First-principles data

With HSE06 on r2SCAN geometries, we obtain for Ta-doped Zn₂SnO₄ (P₄₁₂₂), 12.5% Ta_Zn, 3.1×10²¹ cm⁻³ (periodic array of neutral dopants, site beside 6 O, at the undoped r2SCAN lattice, site symmetry 1, no spin-orbit coupling) (remark: not checked against measurements) a calculated mean position of the majority-spin Ta d level in the band gap with respect to the valence band top of 3.65 eV, a calculated low-energy edge of the majority-spin tantalum d level in the forbidden gap, referenced to the valence band top of 3.53 eV, a calculated E_top(Ta d, majority spin, in gap) − E_VBM of 3.73 eV, a majority-spin in-gap Ta d level occupation of 100 % and a Ta character of the majority spin in-gap Ta d level of 73 %.